DFT results

the reaction AlI* → Al* + I* on Al-terminated NiAl(100) / rev-vdW-DF2 / Al-I distance in the transition state (breaking bond) 3.13 Å / magnitude of the transition state's imaginary frequency (rigid slab) 34 cm-1 / net Bader charge on the adsorbate in the transition state -0.58 e / zero-point correction to the forward barrier -0.01 eV